Computed values

LiInS2 [R-3m] by BLYP → calculated band gap 1.68 eV; vs lab value: LiInS2 (Pna21): band gap 3.6 eV